Calculated properties

hybrid DFT (HSE06) gives S incorporated on the O sublattice in ZnGaInO₄ (space group P2/m) (Ga and Zn ordered in rows, charge +1, spin 1/2, on the O site with 2 Ga and 2 Zn at a mean 2.03 Å, about Cs symmetry, nucleus: Zn with 4 O at 1.91 to 2.02 Å and 1 S at 2.46 Å, 2.46 Å from the atom with the most spin) (remark: this charge is never the stable one) a ⁶⁷Zn electric quadrupole coupling e²qQ/h of -7.49 MHz, an EFG asymmetry (Vxx − Vyy)/Vzz of 0.06, a net spin within the atom's Voronoi cell of 0.040 electrons, a l = 0 projected spin population in the atom's PAW sphere of -0.008 electrons, a p-orbital spin population in the atom's PAW sphere of -0.007 electrons and a d-projected spin magnetization within the atom's PAW sphere of 0.047 electrons.